At the DFT (PBEsol) level, Fe2P-type Pt₂Ge (+0.75% uniaxial strain along [1-100]) shows a computed band gap of 0.00 eV.

According to DFT (PBE), 3C-carborundum has an energy of formation of -0.27 eV/atom. In experiments on SiC (F-43m), the formation enthalpy is -62.7 kJ/mol (3C, 298 K).

According to DFT (r2SCAN), NaMn2InTe4 (space group I-42m) has a computed smallest direct gap of 2.046 eV.

At the DFT (r2SCAN) level, SnGe2O6 (space group C2) (C2 order with 33% unlike pairs) shows an energy relative to the C2 order with 67% unlike pairs of 8.828 meV/atom.

According to WC, cubic vanadium aluminum telluride (V₄AlTe₈) (space group #216) has a largest spin moment on one atom of 1.620 μB.

According to DFT (r2SCAN), monoclinic manganese lead oxide (Mn₂Pb₃O₈) (space group #5) has a largest spin moment on one atom of 1.760 μB.

At the r²SCAN+D4 level, orthorhombic indium sodium oxide (InNa₃O₂) (space group #47) shows a volume of 16.9 Å³/atom.

According to r²SCAN+D4, rhombohedral Au2 Cl1 I1 (space group #166) has a computed band gap of 0.00 eV.